DFT results

## gas-phase dissociative electron attachment e⁻ + MeSO3H → CH3SO3⁻ + H, parent molecule: methanesulfonic acid
CCSD(T)//ωB97X-D3(BJ) results
remark: not checked against measurements
thermodynamic energy threshold E_thr at 0 K: 0.17 eV